We ran DFT-r2SCAN on Hf3FePd12 (P4/mmm) and found that its mean Bader basin volume (Hf) is 12.3 Å³, its mean Bader basin volume (Fe) is 11.3 Å³ and its mean Bader basin volume (Pd) is 16.6 Å³.